Compound & Symmetry & System & Theory & Remark & Total spin magnetic moment of the cell [μ_B] & Largest atomic spin magnetic moment [μ_B] \\
\hline
Rb2MnHgCl6 & R-3 & neutral Cl vacancy, 30-atom cell & TASK & not the ground state & 13.99 & 4.573 \\